Computed values

trigonal LiCsTeBr$_{6}$ in P312
functional: r²SCAN-L
atomic volume: 39 Å3/atom

cubic Al$_{2}$CuCo in Fm-3m
functional: EAM (force field)
atomic volume: 13 Å3/atom

ThBrCl in P21/m
functional: r²SCAN+D3(BJ)
atomic volume: 28 Å3/atom

triclinic Sn$_{3}$GeSe$_{4}$S$_{4}$ in P1
functional: r²SCAN+D3(BJ)
atomic volume: 29 Å3/atom